LDA run on zincblende GaAs (space group F4̄3m), Br incorporated on the As sublattice, 1/27 substitution (remark: doubtful) finished: substitutional energy = 0.87 eV
HSE06 run on Nb₄C₂SiSn (space group P6̄m2) finished: density of states within about 0.4 eV of the Fermi energy = 0.380 states/eV per atom
PBEsol run on Ga6AlAsSb6 (space group R3m) finished: density of states within about 0.4 eV of the Fermi energy = 0.050 states/eV per atom
rev-vdW-DF2 run on Pt₄Hf₂Se₈Te₃S (space group P1) finished: density of states within about 0.4 eV of the Fermi energy = 0.284 states/eV per atom